compound	space group	case	functional	ionization energy [eV]
CdZrF6	R-3	(0001)-oriented surface	r²SCAN+rVV10	9.67
RbLiS	P4/nmm	(001) surface	r2SCAN meta-GGA	2.44
Zn3Ga2Se6	C2	(10-2) surface	r2SCAN meta-GGA	5.87
Cs2TaNiS4	C2/c	(0 0 1)-oriented surface	r²SCAN+rVV10	3.55
LaCO	C2/m	(1 1 -1)-oriented surface	r2SCAN meta-GGA	5.52
osarsite (OsAsS)	P21/c	(010) surface	r2SCAN meta-GGA	5.07
stannite Cu2ZnGeSe4	-	(0 0 1)-oriented surface	r²SCAN+rVV10	4.86
ordered Mg0.2Zn0.8S	P3m1	(11-20)-oriented surface	r2SCAN meta-GGA	6.35
Na2BaMnV2O8	P-3	(01-12)-oriented surface	r²SCAN+U	5.23
NiTiTeO6	P4_2nm	(1 1 0)-oriented surface	r2SCAN meta-GGA	7.09
CaCN2	R-3m	(01-12)-oriented surface	r2SCAN meta-GGA	4.86
Li3GdAs2	P-3m1	(0001) surface	r2SCAN meta-GGA	3.11